Simulation summary

Ni3InSn2 (No. 191) by DFT-r2SCAN => density of states within about 0.2 eV of the Fermi level 0.348 states/eV per atom
Zr2CdC (P63/mmc) by r2SCAN+SOC => density of states within about 0.2 eV of the Fermi level 0.596 states/eV per atom
Zr3SiAs (Cmcm) by DFT-r2SCAN => density of states within about 0.2 eV of the Fermi level 0.636 states/eV per atom
Pt3Si (C2/m) by r2SCAN+D3(BJ)-ATM => density of states within about 0.2 eV of the Fermi level 0.192 states/eV per atom
Pd2Ga3 (P63/mmc) by DFT-HSE06 => density of states within about 0.2 eV of the Fermi level 0.298 states/eV per atom, elastic constant C11 107.4 GPa, elastic constant C12 111.5 GPa, elastic constant C13 85.08 GPa, elastic constant C33 177.0 GPa, elastic constant C44 71.01 GPa
Sr2IrPt (No. 160) by DFT-HSE06 => density of states within about 0.2 eV of the Fermi level 0.377 states/eV per atom, mean Fermi velocity 6.159 10⁵ m/s
MoRh2Pt (No. 25), +1.5% uniaxial strain along [010] by vdW-DF-C09 => density of states within about 0.2 eV of the Fermi level 1.075 states/eV per atom, mean Fermi velocity 3.554 10⁵ m/s, energy relative to the unstrained cell 4.050 meV/atom, uniaxial stress, positive in tension 5.840 GPa
NpAsSe (No. 129) by DFT-r2SCAN => density of states within about 0.2 eV of the Fermi level 0.596 states/eV per atom, spin polarisation near the Fermi level 73.08 %, largest spin moment on one atom 3.581 μB